First-principles data

chalcopyrite CuAlS2 (space group I-42d), Sn substituting for Cu, 1 in 10 by optB86b-vdW (remark: doubtful: it includes the strain energy of another functional's geometry) -> ΔE$_{sub}$ 2.98 eV
Pb$_{8}$S$_{3}$Se$_{3}$Te$_{2}$ (space group Pm), Sn$_{Pb}$ center (site 1 of 8), 1/16 substitution by r2SCAN+SOC (remark: doubtful: it includes the strain energy of another functional's geometry) -> ΔE$_{sub}$ 0.23 eV
galena (PbS) (space group Fm$\bar{3}$m), I$_{S}$ center, 1/16 substitution by DFT (PBEsol) (remark: doubtful) -> ΔE$_{sub}$ 0.78 eV
pyrite-type SiN$_{2}$, Cr$_{Si}$ center, 1/16 substitution by DFT (r2SCAN) -> ΔE$_{sub}$ 2.47 eV
PtPd$_{9}$Ag$_{2}$ (space group P4/mmm), Zn$_{Ag}$ center, 1/4 substitution by DFT (r2SCAN) -> ΔE$_{sub}$ -1.28 eV
inverse perovskite Ba$_{3}$PbO, Sb$_{Pb}$ center, 1/7 substitution by SevenNet-l3i5 (machine-learned potential) -> ΔE$_{sub}$ -0.92 eV
NiCu$_{3}$ (space group P4/mmm), Li$_{Cu}$ center (next to 8 Cu and 4 Ni), 1/24 substitution by DFT (PBEsol) -> ΔE$_{sub}$ -0.03 eV
Cu2HgSiS2Se2 (space group C2), V substituting for Si, 1 in 4 by DFT-LDA (remark: doubtful: it includes the strain energy of another functional's geometry) -> ΔE$_{sub}$ 0.12 eV